First-principles data

When LiNi3Cl8 (C2/m) is calculated with HSE06, the calculated bandgap E_g for a single spin orientation is 2.75 eV.
We ran HSE06 on Ag3PdCl8 (No. 166) and found that its calculated bandgap E_g for a single spin orientation is 1.09 eV.
When Li2Tl2IrO6 (No. 12) is calculated with HSE06, the calculated bandgap E_g for a single spin orientation is 1.61 eV.
When Cs3MnH6 (No. 225) is calculated with HSE06, the calculated bandgap E_g for a single spin orientation is 4.50 eV.